{"formula": "SbBN2", "sg": "#115", "case": "lattice parameters set to AlBN2 values", "xc": "r²SCAN", "density of states within about 0.2 eV of the Fermi level [states/eV per atom]": 0.337, "mean Fermi velocity [10⁵ m/s]": 4.204}
{"formula": "rutile-type IrO2", "case": "uniaxially strained by -2% along [100]", "xc": "WC", "density of states within about 0.2 eV of the Fermi level [states/eV per atom]": 0.483}